DFT results

1. entrance-channel complex of the gas-phase GaF3 + HI → GaF2I + HF protolysis, S = 0: PBE0-D3(BJ)//ωB97X-D3(BJ) (remark: not checked against measurements) relative enthalpy at 298 K (vs. separated reactants) -46.8 kJ/mol
2. intermediate of the gas-phase ligand exchange Al(CH3CH(CH3)O)(CH3)2 + SiH2Cl2 → Al(CH3)2Cl + SiH2ClOCH(CH3)2, S = 0, old bonds retained and new bonds formed, not on the reaction path: PBE0-D3(BJ)//ωB97X-D3(BJ) (remark: not checked against measurements) relative enthalpy at 298 K (vs. separated reactants) -65.6 kJ/mol
3. entrance-channel complex of the gas-phase MoBr4 + Al(CH3)2Cl → MoBr3Cl + Al(CH3)2Br exchange reaction, spin multiplicity 3: ωB97M-V//ωB97X-D3(BJ) (remark: not checked against measurements) relative enthalpy at 298 K (vs. separated reactants) -32.4 kJ/mol
4. reactant complex of the gas-phase abstraction Ni(tmeda)Cl2 + OH → Ni(CH3N(CH3)CH2CHN(CH3)CH3)Cl2 + H2O, doublet; tmeda: tetramethylethylenediamine: PW6B95-D3(BJ)//ωB97X-D3(BJ) (remark: not checked against measurements; spin-contaminated) relative enthalpy at 298 K (vs. separated reactants) -108.2 kJ/mol
5. product complex of the gas-phase ligand exchange Ni(CH2CHCH2)Cp + Si2H6 → NiHCp + CH2CHCH2SiH2SiH3, S = 0: PBE0-D3(BJ)//ωB97X-D3(BJ) (remark: not checked against measurements) relative enthalpy at 298 K (vs. separated reactants) -43.2 kJ/mol
6. the product complex of the gas-phase reaction MoCl5 + Si(OCH3)(OSiH3)3 → Mo(OSi(OSiH3)3)Cl4 + CH3Cl, doublet; second reactant: a molecular model of a methoxy group; surface modeled: silica: r2SCAN-D4//ωB97X-D3(BJ) (remark: not checked against measurements) relative enthalpy at 298 K (vs. separated reactants) -87.6 kJ/mol
7. reactant complex of the gas-phase ligand exchange SiH(N(CH3)2)3 + AlH3 → SiH2(N(CH3)2)2 + AlH2(N(CH3)2), S = 0: PW6B95-D3(BJ)//ωB97X-D3(BJ) (remark: not checked against measurements) relative enthalpy at 298 K (vs. separated reactants) -115.3 kJ/mol
8. an intermediate of the gas-phase reaction HN(CH3)2 + Si(OCH3)(OSiH3)3 → CH3OH + Si(OSiH3)3(N(CH3)2), singlet, whose only reacting bonds are the old H-N and the new Si-N; second reactant: a molecular model of a methoxy group; surface modeled: silica: PW6B95-D3(BJ)//ωB97X-D3(BJ) (remark: not checked against measurements) relative enthalpy at 298 K (vs. separated reactants) 72.2 kJ/mol